Sc3SnO [Pm-3m] was studied in HSE12s, where its theoretical band gap Eg equals 0.0 eV.

TiMoSSe3 [P3m1, No. 156] ((0001) in-plane biaxial strain of +1.6%) was studied in rVV10, where its theoretical band gap Eg equals 0.0 eV.

Within HISS+SOC, cubic Lu2Ge2O7 is found to have a theoretical band gap Eg of 6.4 eV.

Within DFT-PBEsol, CaLaCu4 [Imm2, No. 44] is found to have a theoretical band gap Eg of 0.0 eV.